DFT results

When a surface Ir atom (bonded to 9 Ir, and to Xe of the adsorbate; 1.2 Å below the adsorbate-free surface's top heavy atom) beside reacted XeF2 (split into Xe (on Ir) and 2 × F (on Ir)) on Ir(111), with a quarter layer of O in fcc hollows (2×2) (coverage 0.98 per nm²) is calculated with r2SCAN on r2SCAN+rVV10 geometries (remark: other products may be lower), the ground-state Bader charge of Ir is -0.02 e and the QTAIM charge of Ir in the presence of the core hole, including the hole's charge is -0.18 e.